trigonal NaCu3S2 (space group P-3m1) was studied in PBEsol (remark: doubtful: two programs disagree under PBEsol), where its lowest optical phonon at the zone centre (negative if imaginary) equals 54.61 cm⁻¹.